First-principles data

rev-vdW-DF2 run on orthorhombic GeS (space group Pnma) finished: energy of formation = -0.4 eV/atom; vs experiment: formation enthalpy = -69 kJ/mol (orthorhombic)
HSE06 run on AlBN2, sheet finished: calculated band gap = 4.5 eV
HSE06@PBE run on BiSSbTe2 (space group R3m), free-standing 2D crystal, 1 layer finished: calculated band gap = 1.2 eV
r²SCAN run on GaInN2 (space group Cm), Ge_{Ga} (site 2 of 3), 1 in 9 finished: substitution energy = 1.5 eV